First-principles data

Q: What does optB88-vdW give for TiPtTe₄ [C2/m, #12] (remark: doubtful: the cell and its end members may not have kept one structure)?
A: The ΔE_mix vs. P-3m1 PtTe₂ and P-3m1 TiTe₂ is 81.26 meV per atom.